compound; space group; case; method; remark; result; observed
monoclinic Sn2Ni3Sb2; C2/m; -; LDA; -; bulk modulus K 120 GPa; -
tetragonal TaVO4 (100) surface; I-4m2; 3.9 Å film; SevenNet-l3i5 (machine-learned potential); -; surface energy 0.65 J/m2; -
rhombohedral Zn3Cd2S3Se2 (11-20) surface; R3m; 3.9 Å film; LDA; -; surface energy 0.44 J/m2; -
triclinic BiPdSb; P-1; -; AM05; -; DOS near E_F (about ±0.2 eV) 0.413 states/eV per atom; -
rhombohedral Al5PAs4; R3m; Al-site In (site 1 of 5), 1 in 15; PBEsol; -; energy of substitution 0.59 eV; -
orthorhombic CuAgS (100) surface; Cmcm; 7.8 Å film; r2SCAN; -; E_vac − E_CBM 3.93 eV; -
rhombohedral BiSbSTe2; R3m; 2D sheet, 2 layers; HSE06; doubtful; E_vac − E_VBM 4.36 eV; -
hexagonal close-packed Ti (10-10) surface; -; 5.1 Å film; PBE; -; WF 3.97 eV; Ti (P63/mmc): work function = 4.1 eV (polycrystal, preferred literature value)
WC-type NbN; -; Nb-site Ta, 25% Ta; LDA; -; DOS near E_F (about ±0.4 eV) 0.118 states/eV per atom; -
alumotantite (TaAlO4); -; -; PBE; -; calculated energy gap 3.38 eV; -
orthorhombic Sn3VO8; Immm; -; LDA; -; net magnetization 0.08 Bohr magnetons per atom; -
NaCl-type ScP; -; neutral P vacancy, 32-atom cell, P-rich; PW91; doubtful: it includes the strain energy of another functional's geometry; energy of formation 2.85 eV; -
rhombohedral AgLiCl2; R-3m; neutral Cl interstitial, 28-atom cell; PBEsol; -; maximum host-atom displacement 1.624 Å; -
TiSi5C6; P3m1; -; PBEsol; -; "lattice constant a 3.108 Å; unit cell dimension c 15.43 Å"; -
monoclinic Ti3Zr2N5 (001) surface; C2/m; 14.6 Å film; PBE; -; WF 2.11 eV; -
tetragonal NbTaMgO6; P42nm; -; PBE; without LO-TO splitting; top zone-centre optical mode 843 cm-1; -